{"compound": "tungsten (W)", "space_group": "Im-3m", "system": "ordered Ga-for-W substitution (1 per 16 W sites), uncharged W15Ga ordered cell, symmetry Pm-3m, pulled along [100] under uniaxial stress", "method": "DFT-PBEsol", "σ_true (tension, ε = 1%) [GPa]": 3.68, "σ_true (tension, ε = 2.5%) [GPa]": 8.67, "σ_true (tension, ε = 5%) [GPa]": 15.7, "σ_true (tension, ε = 7.5%) [GPa]": 20.6, "σ_true (tension, ε = 10%) [GPa]": 23.1, "σ_true (tension, ε = 12.5%) [GPa]": 24.0}
{"compound": "amorphous gallium zinc oxide with an atomic Ga:Zn ratio of 1:1", "system": "O atom (bonded to 2 Ga and 2 Zn; 3.40 Å from the defect) at interstitial H (charge -1; as a hydroxyl; nearest metals Zn at 2.4 Å, Ga at 2.5 Å, Ga at 2.6 Å, Zn at 2.7 Å and Ga at 3.0 Å)", "method": "LAK on r2SCAN geometries", "remark": "such values missed their lab check; a learned potential made the glass; metals trap two of the electrons; includes a lasting rearrangement of the glass", "¹⁷O QCC (C_Q) [MHz]": 2.11}
{"compound": "O-vacancy defect close to the Al2O3 (amorphous)/SnO(001) heterointerface", "system": "6.0 Å into the amorphous Al2O3 from interface 1, total charge +1, reaction: H in the O vacancy → the vacancy + H on a nearby anion", "method": "HSE06+D3(BJ) + transition-state theory with a kT/h prefactor", "remark": "one path at one site in one model; not checked against measurements", "log10(kf/s⁻¹) with zero-point energy correction at 125 °C": -19.5, "log10(kf/s⁻¹) with zero-point energy correction at 400 °C": -6.0}
{"compound": "β-gallium oxide", "space_group": "C2/m", "system": "substitutional sulfur on the oxygen site (S(O)), charge +3, spin 1/2, on the O site with 3 Ga at a mean 1.91 Å, about C1 symmetry, nucleus: S with 1 O at 1.58 Å and 2 Ga at 2.36 to 2.51 Å, part of the defect and with the most spin", "method": "r2SCAN on HSE06 geometries", "remark": "this charge is never the stable one", "³³S nuclear quadrupole coupling constant [MHz]": 40.6, "net unpaired spin inside the atomic Voronoi polyhedron [electrons]": 0.550}
{"compound": "amorphous WO3", "system": "one N2 molecule, at one cell's bottleneck, centred 3.27 Å from the nearest atom of the undisturbed glass, closest contact N to O 3.15 Å, at the transition state", "method": "r2SCAN+rVV10", "remark": "a learned potential made the glass; its cells are open ones, with large voids; the gas only turns or shifts at the saddle; a lower path may be missing; the top is approximate, as no saddle converged", "net charge of the molecule from Bader analysis [e]": 0.00, "bond length r of the molecule [Å]": 1.112, "greatest distance moved by any atom of the glass [Å]": 0.02, "E_strain (glass) [eV]": 0.00}
{"compound": "Ti diffusion along the coincidence interface of Ru(0001) with O-terminated α-quartz SiO2(0001)", "system": "coincidence-site match of 13:4 surface cells, θ = 13.9°, SiO2 strain -0.9%, -0.9%", "method": "DFT-r2SCAN", "remark": "this method missed its lab check; an idealized interface", "substitutional Ti energy relative to the most stable Ti site there [eV]": 0.89}
{"compound": "alpha-quartz SiO2", "space_group": "P3221", "system": "Mg on Si's site next to interstitial Na, charge 0, spin 1/2, about C1 symmetry, nucleus: Si with 4 O at 1.60 to 1.62 Å, 3.47 Å from the atom with the most spin", "method": "r2SCAN on HSE06 geometries", "net unpaired spin inside the atomic Voronoi polyhedron [electrons]": 0.002}
{"compound": "asymmetric 37° grain boundary (-3 1 5)/(7 -3 -8) in L10 TiAl", "method": "DFT-r2SCAN", "remark": "not checked against measurements; sensitive to the k-points", "EGB [J m-2]": 1.34}
{"compound": "gaseous SeO(OH)2", "system": "name: dihydroxooxoselenium", "method": "binary-encounter-Bethe (BEB) theory on G0W0 levels//ωB97X-D3(BJ)", "remark": "not checked against measurements", "total electron ionization cross section at 12 eV [Å²]": 0.0925, "total electron ionization cross section at 15 eV [Å²]": 0.764, "total electron ionization cross section at 20 eV [Å²]": 2.45, "total electron ionization cross section at 30 eV [Å²]": 5.19, "total electron ionization cross section at 50 eV [Å²]": 7.87, "total electron ionization cross section at 70 eV [Å²]": 8.74}
{"compound": "the gas-phase protolysis WO2ClI + HI → WO2I2 + HCl", "method": "PBE0-D3(BJ)//ωB97X-D3(BJ)", "remark": "the same calculation in ωB97M-V missed its lab check on transition metals' reaction enthalpies", "molar reaction enthalpy ΔrH at T = 298 K [kJ/mol]": 1.4}
{"compound": "unsupported (0001) nanosheet of 6 cation layers taken from the wurtzite polymorph of ZnO (P6_3mc)", "system": "(2×2) surface cell, OH⁻ on the positive face and H⁺ on the negative face, 2 of each added per 36 Å²", "method": "PBEsol on r2SCAN+rVV10 geometries", "remark": "not checked against measurements; the bare film is only metastable", "E(products) − E(reactants) per pair of charges put on the faces when the bare slab takes up H2O [eV]": -2.694}
{"compound": "IrH(CO)4(ads) → Ir(CO)4(ads) + H(ads) on Ir(111) at a NH precoverage of 5.8 nm⁻²", "system": "A = 1.03 nm²", "method": "harmonic transition-state theory on RPBE//rev-vdW-DF2", "remark": "the layer rearranges into a higher form than its reference, and a lower one may exist; an adsorbed state may be short-lived; may be too fast, as any rise to the separated fragments isn't counted", "log10(k1/s⁻¹), forward step, T = 200 °C": 12.4, "log10(k1/s⁻¹), forward step, T = 300 °C": 12.6, "log10(k1/s⁻¹), forward step, T = 400 °C": 12.7}
{"compound": "CsCl-type NiAl Σ3 (111)[1-10] symmetric tilt boundary with Ag replacing Ni", "system": "number of solute atoms per unit GB area = 7.04 nm⁻²", "method": "PBEsol + Landauer transport", "remark": "the same calculation in r2SCAN missed its lab check on pure metals' clean boundaries; may not be converged", "increase in resistance-area product over the clean boundary [fΩ m²]": 0.51, "AR [fΩ m²]": 1.19, "electron reflection coefficient R (mean) [%]": 56.3, "Landauer G/A [×10¹⁵ S/m²]": 0.4732}
{"compound": "amorphous In-Ga-Zn-O (In:Ga:Zn = 3:2:1)", "system": "O atom (bonded to 1 In and 2 Ga; 2.36 Å from the defect) at an O vacancy (charge +2; the missing O was bonded to 1 In and 2 Ga; nearest metals Ga at 1.7 Å, In at 2.4 Å, Ga at 2.9 Å, Ga at 3.0 Å and In at 3.4 Å)", "method": "DFT-r2SCAN", "remark": "not checked against measurements; a learned potential made the glass; includes a lasting rearrangement of the glass; without the cell's charged background, about 0.2 eV higher per unit of positive charge; with the core hole its sign may differ", "initial-state O 1s core-level shift (CLS) from the mean O binding energy in the defect-free film [eV]": 0.62, "defect-induced initial-state shift in the O 1s binding energy of the same atom [eV]": 0.21}
{"compound": "amorphous indium gallium oxide with an atomic In:Ga ratio of 2:1", "system": "O atom (of a hydroxyl; neighbours Ga at 1.99 Å (which has 5 O), Ga at 2.01 Å (6 O), In at 2.31 Å (6 O); H at 1.022 Å; 1.02 Å from the defect) at interstitial H (charge +1; as a hydroxyl; nearest metals Ga at 2.4 Å, Ga at 2.4 Å, Ga at 2.4 Å, In at 2.8 Å and In at 2.9 Å)", "method": "LAK ΔSCF on r2SCAN geometries", "remark": "a learned potential made the glass; without the cell's charged background, about 0.2 eV higher per unit of positive charge", "O 1s chemical shift in binding energy, referenced to the average of all O sites in the defect-free film [eV]": 1.40}
{"compound": "P-doped amorphous SiO2 (PSG) with eight Si atoms for every P atom (simulation cell Si32P4O74)", "system": "reaction P-O + CH3OH → P-OCH3 + H-O of one molecule with one P-O bond, attack on P with 4 O ligands, at one bond of length 1.58 Å selected for a low TS, leaving O attached to 1 P and 1 Si at 137° relative to the bond", "method": "PBE0-D3(BJ) on r2SCAN+rVV10 geometries", "remark": "the same calculation in r2SCAN+rVV10 missed its lab check on reaction energies; the glass is a bond-switching model", "reaction energy relative to the gas-phase molecule and the pristine glass (negative = exothermic) [eV]": -0.31}
{"compound": "amorphous indium gallium oxide with an atomic In:Ga ratio of 1:2", "system": "O atom (bonded to 4 Ga; 3.25 Å from the defect) at an O vacancy holding one H (charge +1; as H on metal; the missing O was bonded to 1 In and 2 Ga; nearest metals Ga at 1.9 Å, In at 2.2 Å, Ga at 2.3 Å, Ga at 3.1 Å and Ga at 3.7 Å)", "method": "DFT-r2SCAN", "remark": "not checked against measurements; a learned potential made the glass; without the cell's charged background, about 0.2 eV higher per unit of positive charge; with the core hole its sign may differ", "initial-state O 1s core-level shift (CLS) from the mean O binding energy in the defect-free film [eV]": 1.01, "defect-induced initial-state shift in the O 1s binding energy of the same atom [eV]": 0.09}
{"compound": "decomposition of SiH3N(CH3)2* to SiH2N(CH3)2* + H* over Co/Si-terminated CoSi(100) in the presence of coadsorbed CO (3.4 nm⁻²)", "system": "A = 1.17 nm²", "method": "harmonic transition-state theory on optB88-vdW//rev-vdW-DF2", "remark": "the same calculation in rev-vdW-DF2 missed its lab check on clean surfaces' barriers; an adsorbed state may be short-lived; it may split as it lands; may be too fast, as any rise to the separated fragments isn't counted", "log10(k1/s⁻¹), forward step, T = 200 °C": 12.3, "log10(k1/s⁻¹), forward step, T = 300 °C": 12.5, "log10(k1/s⁻¹), forward step, T = 400 °C": 12.6}
{"compound": "polar orthorhombic (Pca21) ZrO2 with Sc on 12.5% of the cation sites and compensating vacancies on 3.12% of the O sites", "system": "(001) film, +2% biaxial strain, Zr28Sc4O62 SQS cell, single domain, axis 1 = long axis, axis 3 ∥ P (fluorite reference)", "method": "r2SCAN+rVV10", "remark": "not checked against measurements; the polar phase is strongly distorted", "C44 [GPa]": 66, "C55 [GPa]": 40, "C66 [GPa]": 71}
{"compound": "amorphous In-Ga-Zn oxide (In:Ga:Zn = 2:1:3)", "system": "O atom (neighbours Zn at 1.95 Å (which has 4 O), Zn at 1.98 Å (4 O), Zn at 1.98 Å (4 O), Zn at 2.04 Å (4 O)), defect-free, quenched sample 4", "method": "r2SCAN ΔSCF", "remark": "not checked against measurements; a learned potential made the glass", "O 1s chemical shift in binding energy, referenced to the average of all O sites in the defect-free film [eV]": 0.17}
{"compound": "hydroxylated anatase TiO2(001) surface (4.7 terminal OH/nm²)", "system": "C atom (in C7H11NTi; bonded to 3 H and N; one of 2 alike) of the adsorbed product of the step O-H* + O-Ti(C5H5)(NMe2)2* → (O)2Ti(C5H5)(NMe2)* + HNMe2 (earlier: TiCp(NMe2)3 binds at O-H and loses NMe2 as HNMe2), adsorbate coverage of 0.78 per nm²", "method": "r2SCAN ΔSCF on r2SCAN+rVV10 geometries", "remark": "not checked against measurements; the real surface's full reconstruction is left out; the product may have lower forms", "core-level C 1s binding-energy shift (relative to C bonded to 3 H and N in gaseous TiCp(NMe2)3) [eV]": -0.07, "initial-state part of the C 1s shift (relative to C bonded to 3 H and N in gaseous TiCp(NMe2)3) [eV]": 0.88, "final-state (screening) part of the C 1s shift (relative to C bonded to 3 H and N in gaseous TiCp(NMe2)3) [eV]": -0.95}
{"compound": "reaction Ru(tmm)(CO)3* → Ru(tmm)(CO)2* + CO* on Al-terminated RuAl(100) precovered with 6.2 CH3 per nm²", "system": "1.61 nm² cell, tmm: trimethylenemethane", "method": "optB88-vdW//rev-vdW-DF2", "remark": "the same calculation in rev-vdW-DF2 missed its lab check on clean surfaces' barriers; DFT didn't follow the whole path", "energy barrier for the surface reaction from the adsorbed initial state [eV]": 1.54, "apparent activation barrier, referenced to the gas-phase reactant [eV]": 0.71, "TS energy shift, covered minus clean surface, gas-referenced [eV]": 1.96}
{"compound": "second intermediate of the SiF3–N(SiH3)2 cluster (modelling silicon nitride) during acid hydrolysis of its Si–N bond with H3O⁺ in water", "system": "4 further explicit waters, etchant at 1 mol/L, associative path; at this point: adduct", "method": "B3LYP-D4/C-PCM", "interatomic distance r(Si-N) for the bond to the departing group [Å]": 1.993, "internuclear separation R(Si–O) of the new bond [Å]": 1.651, "angle subtended at the central atom by the added group and the leaving group [°]": 88}
{"compound": "gas-phase oxygen transfer NbHCp2 + N2O → NbH(O)Cp2 + N2", "method": "ωB97M-V//ωB97X-D3(BJ)", "remark": "this method missed its lab check on activation energies; a far lower saddle may exist", "TS enthalpy relative to isolated reactants (triplet surface, T = 298 K) [kJ/mol]": -41.5}
{"compound": "tungsten carbide (WC)", "space_group": "P-6m2", "system": "freestanding 1.28 nm (0001) film, thickness 9 atomic layers, two W-terminated surfaces, plus an ordered top-side N adlayer, areal density 6.8 at./nm²", "method": "PBEsol on rescaled r2SCAN geometries", "remark": "not checked against measurements", "nitrogen adsorption energy ΔE_ads per adatom (referenced to ½ N2, negative if favorable, without zero-point correction) [eV]": -1.98}
{"compound": "an extra Mo atom in amorphous As2Se3", "system": "charge +1, mean over cells", "method": "DFT-r2SCAN", "remark": "this method missed its lab check; a learned potential made the glass; a saddle is unconfirmed; the guest binds to a flaw of the glass in some cells; a lower path may be missing; an electronic state is unsure", "migration energy barrier to a distance of 10 Å, referenced to the lowest site [eV]": 2.92}
{"compound": "m-zirconia", "system": "germanium–carbon complex (Ge(Zr)–C(O)), most stable configuration of each charge state", "method": "DFT-HSE06", "remark": "not checked against measurements", "defect level E(+4/+2) − Ev, hydrostatic strain with ΔV/V₀ = -1.5% [eV]": 2.565, "defect level E(+4/+2) − Ev, hydrostatic strain with ΔV/V₀ = +1.5% [eV]": 2.584, "thermodynamic transition level ε(+4/+2) relative to the valence band maximum under -2% biaxial strain in the (001) plane [eV]": 2.484, "thermodynamic transition level ε(+4/+2) relative to the valence band maximum under +2% biaxial strain in the (001) plane [eV]": 2.640, "(+4/+2) charge transition level above the VBM at -1% strain under uniaxial stress along [100] [eV]": 2.532, "(+4/+2) charge transition level above the VBM at +1% strain under uniaxial stress along [100] [eV]": 2.598}
{"compound": "Si0.5Ge0.5(100)-(2×1) with its dimer atoms each bearing one Cl", "system": "etch step (*Ge)(*Si)(*SiCl)GeCl + Cl(g) → (*Ge)(*SiCl)GeCl2 + *Si• (Cl• breaking the Ge-Si back bond, from the Ge side), at a site where one Ge atom starts bonded to Cl at 2.16, Si at 2.41, Si at 2.47, Ge at 2.44 Å, 1.22 nm² cell", "method": "HSE06-D3(BJ)//r2SCAN+rVV10 with a ωB97M-V cluster correction", "remark": "not checked against measurements; one random arrangement of the alloy; without the halogen atom's spin-orbit coupling", "energy of adsorption before the reaction step (negative if bound) [eV]": -0.20}
{"compound": "diamond cubic Si", "space_group": "Fd-3m", "system": "Al on Si's site next to interstitial C, net spin 0 μB at charge +1 and 1 μB at charge 0, in a metastable form at charge 0", "method": "DD-r2SCAN", "remark": "it has rearranged away from the named sites; the same atoms are lower as another defect; such barriers missed their lab check, and real ones can be far lower", "Marcus activation energy for electron capture by the defect in charge state +1 [eV]": 1.92, "nonradiative hole capture barrier in the Marcus approximation, charge state 0 before capture [eV]": 1.02}
{"compound": "interstitially incorporated Pd in amorphous Si3N4", "system": "charge +2 e, most stable site in each amorphous cell, cell-averaged", "method": "DFT-r2SCAN", "remark": "this method missed its lab check; a learned potential made the glass; the guest binds to a flaw of the glass in some cells", "distance between Pd and the closest atom [Å]": 1.99}
{"compound": "AlN(0001) slab with three F adatoms per four first-layer Al atoms", "system": "surface F atom (bonded to Al; 0.1 Å below the adsorbate-free surface's top heavy atom; one of 6 alike) beside intact adsorbed acetylacetone (enol), adsorbate coverage of 1.00 per nm²", "method": "r2SCAN on r2SCAN+rVV10 geometries", "remark": "the slab has an unscreened polarization field; a bond of the surface opens", "Bader atomic charge q(F) in the electronic ground state [e]": -0.86, "F Bader charge (core-hole state, incl. hole charge) [e]": -0.01, "spread of initial-state F 1s binding-energy shifts over like sites (maximum minus minimum) [eV]": 0.34}
{"compound": "clean InAs(110)", "system": "gain peak (mostly the antisymmetric C-H stretch of CH3 bonded to N) in the infrared difference spectrum (after less before, reacting groups only, field normal to the surface, 20 cm-1 line width) of the step SiMe3(NMe2) → SiMe3* + NMe2*, simulation cell of 1.6 nm²", "method": "r2SCAN+rVV10", "remark": "the product may have lower forms", "harmonic frequency [cm⁻¹]": 3035}